hexagonal ordered Ge0.75Si0.25 (space group P63mc), (10-10) slab, film thickness: 6.9 Å, termination: H by DFT-LDA => electron affinity 3.52 eV